Task: estimate the r2SCAN+rVV10 result for (NH$_{4}$)$_{2}$S [Fm$\bar{3}$m].
Answer: formation energy from the elements -0.38 eV/atom

Q: What does r2SCAN+rVV10 give for RbZrS$_{2}$F [P2$_{1}$/m]?
A: The formation energy from the elements is -2.39 eV/atom.

Task: estimate the r²SCAN result for Ti$_{5}$VGa$_{6}$ [Immm].
Answer: formation energy from the elements -0.49 eV/atom

Task: estimate the r²SCAN result for Ca$_{2}$Pd$_{3}$Ag [R$\bar{3}$m].
Answer: formation energy from the elements -0.62 eV/atom

Q: What does r2SCAN+U give for InCr$_{2}$F$_{6}$ [C2]?
A: The formation energy from the elements is -2.62 eV/atom.

Task: estimate the r²SCAN result for La$_{2}$PtZn [Amm2].
Answer: formation energy from the elements -0.78 eV/atom

Task: estimate the r²SCAN result for ZrRhBi [F$\bar{4}$3m].
Answer: formation energy from the elements -0.84 eV/atom

Q: What does r²SCAN give for LaYPd$_{4}$Ge$_{2}$ [P$\bar{6}$m2]?
A: The formation energy from the elements is -0.83 eV/atom.

Q: What does r2SCAN+rVV10 give for CsTl2BiBr6 [R3]?
A: The formation energy from the elements is -1.09 eV/atom.

Task: estimate the r2SCAN+rVV10 result for RbCrP$_{2}$SeS$_{6}$ [C2].
Answer: formation energy from the elements -0.70 eV/atom

Task: estimate the r²SCAN result for Mg$_{3}$Rh$_{4}$Cu [Pmmm].
Answer: formation energy from the elements -0.31 eV/atom

Task: estimate the r²SCAN result for Hf$_{3}$Ir$_{7}$Si$_{4}$ [C2/m].
Answer: formation energy from the elements -1.01 eV/atom

Q: What does r²SCAN give for Hf$_{3}$Co$_{2}$Ga$_{4}$ [P$\bar{6}$]?
A: The formation energy from the elements is -0.53 eV/atom.

Q: What does r²SCAN give for ordered Mg$_{0.5}$Zn$_{0.5}$Sn [P4/mmm]?
A: The formation energy from the elements is 0.09 eV/atom.

Task: estimate the r²SCAN result for NiPt$_{3}$Si$_{4}$ [P2$_{1}$/m].
Answer: formation energy from the elements -0.63 eV/atom

Task: estimate the r2SCAN+rVV10 result for Cs$_{2}$LaUS$_{4}$ [P2/m].
Answer: formation energy from the elements -1.97 eV/atom

Q: What does r2SCAN+rVV10 give for Y4AuPTe2 [P2/m]?
A: The formation energy from the elements is -1.48 eV/atom.

Task: estimate the r2SCAN+U result for LiNiInF$_{6}$ [P4$_{2}$nm].
Answer: formation energy from the elements -2.74 eV/atom

Task: estimate the r²SCAN result for TbNiSi$_{2}$ [Cmcm].
Answer: formation energy from the elements -0.89 eV/atom

Q: What does r²SCAN give for VCoPd$_{6}$ [P4/mmm]?
A: The formation energy from the elements is -0.15 eV/atom.

Q: What does r²SCAN give for CeYS$_{2}$F$_{2}$ [P4mm]?
A: The formation energy from the elements is -3.33 eV/atom.

Q: What does r²SCAN give for MnCu$_{4}$In [F$\bar{4}$3m]?
A: The formation energy from the elements is -0.06 eV/atom.

Q: What does r²SCAN give for Sr$_{2}$GdIrO$_{6}$ [C2/m]?
A: The formation energy from the elements is -2.55 eV/atom.

Task: estimate the r²SCAN result for CsAuO$_{2}$ [Cmcm].
Answer: formation energy from the elements -0.90 eV/atom

Q: What does r2SCAN+rVV10 give for C$_{12}$H$_{15}$Br$_{3}$ [P$\bar{1}$]?
A: The formation energy from the elements is -0.10 eV/atom.

Q: What does r²SCAN give for Mg4ZnIn4 [I4/mmm]?
A: The formation energy from the elements is -0.07 eV/atom.

Task: estimate the r2SCAN+rVV10 result for SrZrBr$_{6}$ [C2/m].
Answer: formation energy from the elements -1.86 eV/atom

Q: What does r2SCAN+U give for YbMnSi$_{2}$O$_{7}$ [C2]?
A: The formation energy from the elements is -2.96 eV/atom.

Task: estimate the r²SCAN result for Nb$_{4}$Co$_{2}$C [Fd$\bar{3}$m].
Answer: formation energy from the elements -0.30 eV/atom

Task: estimate the r2SCAN+rVV10 result for KCrP$_{2}$Se$_{4}$S$_{3}$ [C2].
Answer: formation energy from the elements -0.60 eV/atom

Q: What does r2SCAN+rVV10 give for Cs2IrI2Br4 [I4/mmm]?
A: The formation energy from the elements is -1.07 eV/atom.

Task: estimate the r²SCAN result for Ba$_{8}$RhPd$_{2}$Pt [Cmmm].
Answer: formation energy from the elements -0.46 eV/atom